Within DFT (r2SCAN), Ni9 Si2 Sn1 [P4/mmm, no. 123] is found to have an interband contribution to ε2 at 3 eV of 8.5 and an interband contribution to ε2 at 5 eV of 8.4. Au1 Si1 Sr2 [Amm2, no. 38] was studied in DFT (r2SCAN), where its interband contribution to ε2 at 0.5 eV equals 21, its interband contribution to ε2 at 0.75 eV equals 13, its interband contribution to ε2 at 1 eV equals 11, its interband contribution to ε2 at 1.25 eV equals 18, its interband contribution to ε2 at 1.5 eV equals 16 and its interband contribution to ε2 at 2 eV equals 13.